{"compound": "fluorinated bixbyite In2O3(111), with 3.4 bridging F per nm²", "system": "recoil ejection of InF from the surface, kick along the outward normal to the group InF as a whole with ligands that it shared with its neighbours, which has 3 In-O, 2 In-F and 2 F-In bonds to the surface and whose In lies 1.50 Å below the highest atom, 1.78 nm² cell at 0 K", "method": "r2SCAN", "pre-kick mean In-O bond length to the surface [Å]": 2.11, "pre-kick mean In-F bond length to the surface [Å]": 2.22, "pre-kick mean F-In bond length to the surface [Å]": 2.38, "d(In-F) within the group, prior to the kick [Å]": 2.22, "total Bader charge of the group before recoil [e]": 1.22, "pre-recoil Bader charge QB of the In that receives the kick [e]": 2.00}